At the HSEsol level, TiNi4Ga (Cmmm, No. 65) (at the lattice parameters of ScNi4Ga) shows a DOS within ~0.2 eV of EF of 0.546 states/eV per atom.
At the BEEF-vdW level, Ta4NiCo (I422, No. 97) (+1% strain applied along the [001] axis) shows a DOS within ~0.2 eV of EF of 0.969 states/eV per atom, a strain energy per atom of 1.459 meV per atom and a uniaxial stress σ (positive in tension) of 3.033 GPa.
According to r2SCAN, Rh5Ni (P4/mmm, No. 123) (P = 4 GPa) has a DOS within ~0.2 eV of EF of 1.335 states/eV per atom.
According to PBEsol, Ti3Mn2Fe (P4/mmm) (+1.5% biaxial strain in the (001) plane) has a DOS within ~0.2 eV of EF of 0.826 states/eV per atom, an electron spin polarization in an energy window around EF of -37.74 %, a maximum atom-resolved spin moment of 0.796 μB, a strain energy per atom of 6.505 meV per atom and a mean in-plane stress σ∥ (positive = tensile) of 5.534 GPa.
According to LDA, NbPtSi (P4/nmm) has a DOS within ~0.2 eV of EF of 0.496 states/eV per atom.
According to MS-B86bl, HfFeGa5 (P4/mmm, No. 123) (under uniaxial strain of -3.6% in the [100] direction, other dimensions fixed) has a DOS within ~0.2 eV of EF of 0.341 states/eV per atom, a strain energy per atom of 13.49 meV per atom and a uniaxial stress σ (positive in tension) of -8.964 GPa.
At the HSE12s+SOC level, Ba2MgIn3 (Cm, No. 8) (P = 1.5 GPa) shows a DOS within ~0.2 eV of EF of 0.444 states/eV per atom.
At the PBEsol level, alpha-Sn (Fd-3m) (+4.5% shear strain between [110] and [001]) shows a DOS within ~0.2 eV of EF of 0.081 states/eV per atom, a strain energy per atom of 5.321 meV per atom and a shear stress of 1.173 GPa.